ISeY [Pmmn], (001) in-plane biaxial strain of -3% by HSE06+D3 -> calculated VBM–CBM gap 2.94 eV
PtS3SeSn [Cm], uniaxial strain ∥ [001]: +3% by rVV10 -> calculated VBM–CBM gap 0.29 eV
Cs2AgGaCl6 [Fm-3m] by rVV10 -> calculated VBM–CBM gap 0.66 eV
antifluorite disodium selenide [Fm-3m] by hybrid DFT (HSE06) -> calculated VBM–CBM gap 3.04 eV
BeAg2SiS4 [I-42m] by DFT (LDA) -> calculated VBM–CBM gap 1.54 eV
trigonal elemental selenium by r2SCAN+D3(BJ) (remark: doubtful: it relaxed to a cell whose proportions differ from the given one's by over 8%) -> calculated VBM–CBM gap 1.13 eV [experiment: band gap 1.86 eV]
SbH (antimony monohydride) [Aem2] by rev-vdW-DF2 -> calculated VBM–CBM gap 0.00 eV
BrCl3CsOV [P1] by DD-r2SCANH -> calculated VBM–CBM gap 3.62 eV
CdHg2MgTe4 [Pm] by hybrid DFT (HSE06) -> calculated VBM–CBM gap 1.06 eV
Al2AsSb [P3m1] by TASK -> calculated VBM–CBM gap 1.62 eV
Al4BaS4Se4Sr [C222], 4 GPa by hybrid DFT (HSE06) -> calculated VBM–CBM gap 4.34 eV
MgPt2In [Cmcm] by HISS -> calculated VBM–CBM gap 0.00 eV
AuPt2Zn3 [P4/mmm], 3 GPa by r2SCAN+SOC -> calculated VBM–CBM gap 0.00 eV
NiPd3Si2 [P-4m2] by hybrid DFT (HSE06) -> calculated VBM–CBM gap 0.00 eV
ZrTa2NbSi2 [Cm] by mBEEF -> calculated VBM–CBM gap 0.00 eV
Mg5P4Sr [P-3m1] by hybrid DFT (HSE06) -> calculated VBM–CBM gap 1.90 eV
CrF6Y [R-3], (0001) in-plane biaxial strain of -1.5% by PBE0 -> calculated VBM–CBM gap 6.61 eV
PbTa2 [I4/mmm] by M06-SX -> calculated VBM–CBM gap 0.00 eV
P3SSc4 [Cmmm] by hybrid DFT (HSE06) -> calculated VBM–CBM gap 0.00 eV
CsRb2KH4 [Cmmm] by HSEsol -> calculated VBM–CBM gap 3.33 eV
HfRhPdSn [F-43m], on the lattice of HfRhNiSn by HISS -> calculated VBM–CBM gap 0.00 eV
BeO [P42/mnm], +1% biaxial strain in the (110) plane by hybrid DFT (HSE06) -> calculated VBM–CBM gap 8.86 eV [experiment: unstrained BeO (adamantine): band gap 10.5 eV (300 K)]
CdTa2O6 (cadmium metatantalate) [C2/m] by DD-r2SCANH -> calculated VBM–CBM gap 6.42 eV
Ta3InC [Cmcm] by HSE03 -> calculated VBM–CBM gap 0.00 eV
SnTi2Zn [C2/m] by DFT-PBEsol -> calculated VBM–CBM gap 0.00 eV
Ag5BrI4 [I4/mmm] by r2SCAN+D4 -> calculated VBM–CBM gap 1.16 eV
PdPbF6 [R-3] by hybrid DFT (HSE06) (remark: doubtful: it relaxed to a cell whose proportions differ from the given one's by over 8%) -> calculated VBM–CBM gap 3.65 eV
BeCd2S2Se [Imm2] by DD-r2SCANH -> calculated VBM–CBM gap 2.79 eV
IrGa2 [Immm], on the lattice of IrAl2 by r2SCAN-L -> calculated VBM–CBM gap 0.00 eV
LaAu2Cd [Fm-3m] by DFT-PBEsol -> calculated VBM–CBM gap 0.00 eV
Cu2CrBr6 [R-3] by DFT-PBEsol -> calculated VBM–CBM gap 0.00 eV
GaBPSb [I212121] by HLE17 -> calculated VBM–CBM gap 0.71 eV